crystal & symmetry & system & theory & remark & result \\
\hline
trigonal Ga$_2$Al$_2$NP$_3$(11$\bar{2}$0) surface & P3m1 & film 3.7 angstroms in thickness & HSE06 & doubtful: it includes the strain energy of another functional's geometry & γ$_{surf}$ 0.39 J/m² \\
tetragonal CaNb$_2$Ru$_3$ & P4/mmm & gold on the ruthenium site (AuRu) (14-fold site), sublattice concentration 1/12 & WC & - & electronic density of states near the Fermi level (within about 0.4 eV) 0.697 states/eV per atom \\
orthorhombic CrIr(100) surface & Pmma & film 12.5 angstroms in thickness & HSE06 & - & vacuum work function 4.88 eV \\
orthorhombic MgRhSi$_2$(010) surface & Cmcm & film 13.4 angstroms in thickness & LDA & doubtful: it includes the strain energy of another functional's geometry & γ$_{surf}$ 1.42 J/m² \\
monoclinic PdPtSi$_2$S$_6$ & Cm & - & r2SCAN & doubtful: it includes the strain energy of another functional's geometry & ΔE$_f$ -0.65 eV atom⁻¹ \\
monoclinic Au$_7$Ag$_3$ & C2/m & cadmium on the silver site (CdAg) (next to 2 Ag and 10 Au), 16.7% Cd doping & MS1 & doubtful: the k-mesh, or the interpolation on it, may be too coarse & electronic density of states near the Fermi level (within about 0.4 eV) 0.263 states/eV per atom \\
monoclinic Al$_3$GaSe$_3$S$_2$ & Cm & - & PBEsol & - & ΔE$_f$ -0.71 eV atom⁻¹ \\
tetragonal Pu$_2$Ni$_2$Sn(100) surface & P4/mbm & film 7.0 angstroms in thickness & LDA & not the ground state; doubtful: it includes the strain energy of another functional's geometry & γ$_{surf}$ 1.63 J/m² \\
monoclinic Mg$_2$Hf$_3$TiO$_{10}$ & Cm & - & SevenNet-0 (machine-learned potential) & - & ΔE$_f$ -3.27 eV atom⁻¹ \\
Cs2ZnSnSe4 & I-42m & - & r2SCAN & - & elastic stiffness coefficient c$_{33}$ 81.70 GPa; elastic stiffness coefficient c$_{44}$ 9.90 GPa; Poisson's ratio (Hill) 0.264; longitudinal wave velocity of the polycrystalline aggregate 2.798 km/s; aggregate shear-wave velocity V$_S$ 1.584 km/s; Debye temperature derived from elastic moduli 163.9 K \\
monoclinic K$_2$CdSnS$_4$(100) surface & C2 & film 7.1 angstroms in thickness & HSE06 & - & γ$_{surf}$ 0.23 J/m² \\
monoclinic Ta$_2$Nb$_2$Se$_3$S$_3$ & Pm & - & r2SCAN & - & average bond length from Nb to its 6 closest atoms 2.612 angstrom; average bond length from Ta to its 6 closest atoms 2.593 angstrom \\
tetragonal Rh$_3$Pt$_{12}$Cu & P4/mmm & - & PBEsol & - & electronic density of states near the Fermi level (within about 0.4 eV) 1.422 states/eV per atom; Voigt–Reuss–Hill shear modulus 93.61 GPa; Hill-averaged Young's modulus 252.9 GPa; elastic stiffness coefficient c$_{11}$ 375.7 GPa; elastic stiffness coefficient c$_{12}$ 237.3 GPa; elastic stiffness coefficient c$_{13}$ 235.8 GPa \\
tetragonal Fe$_5$Sb$_4$(110) surface & I4/m & film 13.1 angstroms in thickness & PBEsol & - & γ$_{surf}$ 0.65 J/m² \\
tetragonal CaCuAl & I4/mmm & neutral interstitial copper (Cu$_\text{i}$), 30-atom supercell & PBEsol & - & electronic density of states near the Fermi level (within about 0.4 eV) 0.400 states/eV per atom \\
monoclinic AuAlSeS & Cm & - & LDA & doubtful & hole effective mass m$_h$* harmonically averaged over directions 0.549 m0 \\
tetragonal YbMn$_2$Ge$_2$ & I4/mmm & neutral ytterbium vacancy (VYb), relative to the pure elements, supercell of 25 atoms & mBEEF & doubtful: it includes the strain energy of another functional's geometry & E$_f$ 3.61 eV \\
orthorhombic LaCuAl$_3$ & Fmm2 & - & r²SCAN+D3(BJ)-ATM+SOC & - & mean atomic volume 19.3 A^3/atom \\
orthorhombic Ti$_5$As$_2$S(100) surface & Pbam & film 10.2 angstroms in thickness & PBEsol & - & calculated VBM–CBM gap 0.00 eV \\
Hf5TaC4N2 & P-3m1 & Zr substituting for Hf (site 3 of 3), 1 in 15 & r²SCAN+D3(BJ)-ATM & - & electronic density of states near the Fermi level (within about 0.4 eV) 0.178 states/eV per atom \\
rhombohedral BaPd$_2$Ga(11$\bar{2}$0) surface & R$\bar{3}$m & film 8.8 angstroms in thickness & HSEsol+SOC & doubtful: it includes the strain energy of another functional's geometry & γ$_{surf}$ 0.92 J/m² \\
monoclinic NbW$_3$S$_7$Se & Cm & - & rVV10 & - & electronic density of states near the Fermi level (within about 0.4 eV) 0.308 states/eV per atom \\
WRu5 & P-62m & (10-10) surface, 12.2 Å film & r²SCAN+rVV10 & - & electronic density of states near the Fermi level (within about 0.2 eV) 1.060 states/eV per atom \\
rhombohedral MgCdZn$_2$Te$_4$(11$\bar{2}$0) surface & R3m & film 11.0 angstroms in thickness & BEEF-vdW & - & CBM depth below vacuum 3.90 eV \\